DFT results

r2SCAN+rVV10 gives a (211)-oriented surface of AgGaSi$_{2}$P$_{4}$ (I$\bar{4}$2m, tetragonal) a surface formation energy of 0.95 J/m2.